{"compound": "isolated slab with 4 metal-atom layers built from bulk ferroelectric Pca21 Hf0.5Zr0.5O2 in the (011) orientation", "system": "polar axis along c, alternating Hf and Zr planes, 3 H2O adsorbed on each surface and 1 H⁺ transferred from the positive to the negative surface per 37 Å² cell", "method": "r2SCAN+rVV10", "remark": "not checked against measurements", "surface stress along the cell's 5.25 Å edge (positive if tensile) [N/m]": -0.42, "surface stress perpendicular to the cell's 5.25 Å edge (positive if tensile) [N/m]": 0.48, "magnitude of the shear surface stress along the cell's 5.25 Å edge [N/m]": 0.01}